Within vdW-DF-cx, LaYTl2Te2S2 in P2/m is found to have a hole effective mass (harmonic mean over directions) of 0.246 m₀. Within r²SCAN, YTiIr2 in #123 is found to have an electronic density of states near the Fermi level (within about 0.2 eV) of 0.752 states/eV per atom, a mean Fermi velocity ⟨vF⟩ of 3.282 10⁵ m/s, a Drude ħω_p (rms average over x, y and z) of 4.410 eV, a free-carrier plasma energy in the ab plane of 4.215 eV, a bare c-axis plasma frequency ωp,c of 4.777 eV and an orientationally averaged ρλ figure of merit of 11.98 10⁻¹⁶ Ω m². HfZr3O8 in #1 was studied in GGA-PBEsol, where its mean electronic dielectric constant ε∞ equals 5.220 and its long-wavelength refractive index n∞ averaged over polarisation directions equals 2.285. HfYB4 in Pmmm was studied in SevenNet-l3i5 (machine-learned potential), where its lowest optical phonon frequency at Γ (imaginary shown as negative) equals 141.1 cm-1.